Simulation summary

| crystal | space group | system | functional | remark | result |
|---|---|---|---|---|---|
| MoCuAl<sub>2</sub> | P4/mmm | neutral Mo vacancy, 32-atom cell | r2SCAN meta-GGA | - | average outward relaxation of the first-neighbor shell around the defect -0.029 Å; maximum host-atom displacement 0.069 Å |
| CsSiTe3 | Cc | neutral Cs vacancy (17-fold site), 40-atom cell, from the pure elements | MS-PBEl | doubtful: it includes the strain energy of another functional's geometry | E<sub>form</sub> 2.84 eV |
| EuFCl | P4/nmm | Se dopant on a Cl site, 1 in 8 | DFT (PBEsol) | - | total spin magnetic moment of the cell 55 μB; largest single-site spin moment (m<sub>max</sub>) 6.705 μB |
| FeCo3Sn4 | Im-3m | - | OFR2 | doubtful: it includes the strain energy of another functional's geometry | formation energy per atom 0.19 eV atom⁻¹ |
| PtAg<sub>5</sub>(10-10) | P-62m | 12.8 Å film | r2SCAN+SOC | - | vacuum work function 4.27 eV |
| orthorhombic iron disulphide(100) | - | 8.8 Å film | rSCAN | doubtful | vacuum work function 4.82 eV |
| Ca<sub>2</sub>Au<sub>4</sub>AgAl<sub>3</sub> | P-4m2 | neutral Au vacancy (site 1 of 3), 30-atom cell | r2SCAN+rVV10 | - | DOS within ~0.4 eV of E<sub>F</sub> 0.397 states/eV per atom |
| Nb<sub>5</sub>W<sub>3</sub> | Cmmm | - | MACE-MPA-0 (machine-learned potential) | - | V/N 17.3 Å3/atom |
| VSn<sub>2</sub>Se<sub>6</sub> | R-3 | nanosheet, 1 layer | PET-MAD-S 1.6 (machine-learned potential) | doubtful: it includes the strain energy of another functional's geometry | formation energy per atom -0.47 eV atom⁻¹ |
| platinum disulphide | - | Fe dopant on a Pt site in a sheet, 25% Fe | HSE06 hybrid DFT | doubtful | vacuum work function 6.22 eV |
| YGaAl<sub>2</sub> | P4/mmm | Pb dopant on an Al site, 1 in 16 | DFT (PBEsol) | - | DOS within ~0.4 eV of E<sub>F</sub> 0.354 states/eV per atom |
| VW2Si6 | C222 | (001) surface, 6.4 Å film | DFT (PBEsol) | - | DOS within ~0.2 eV of E<sub>F</sub> 0.628 states/eV per atom |